First-principles data

At the WC level, O₈SiTiZr₂ [No. 6] (remark: doubtful: it includes the strain energy of another functional's geometry) shows a heat of formation of -3.01 eV atom⁻¹.

At the HSE06 level, Ru₂Y₃Zn [No. 123] (remark: doubtful: it includes the strain energy of another functional's geometry) shows a heat of formation of -0.46 eV atom⁻¹.

At the MACE-MPA-0 (machine-learned potential) level, O₄Sn₂Ti [No. 135] shows a heat of formation of -2.19 eV atom⁻¹.

According to HSE06, GeTe₂Y₃ [No. 164] (remark: doubtful: it includes the strain energy of another functional's geometry) has a heat of formation of -1.47 eV atom⁻¹.